| Formula | Space group | Theory | Calculated band gap [eV] |
|---|---|---|---|
| Ca1 P2 Ru2 | I4/mmm, no. 139 | LAK | 0.0 |
| Ag1 Al1 Ba1 | P4/nmm, no. 129 | DFT-HSE06 | 0.0 |